Q: What does r2SCAN+rVV10 give for triclinic C14H14AgClN4O4 (P-1)?
A: The energy above the ground-state hull is 457 meV/atom, the E_coh per atom is 4.67 eV per atom and the theoretical density is 2.01 g/cm^3.

Task: estimate the r2SCAN+rVV10 shifted to the HSE06 gap result for monoclinic Cs2 H2 Te1 (C2/c).
Answer: n at 589 nm along the indicatrix axis 21° from the crystallographic c axis 2.02, refractive index for 589 nm light polarised parallel to the b-axis 2.05 and RI at 589 nm (vibration direction 41° from a) 2.05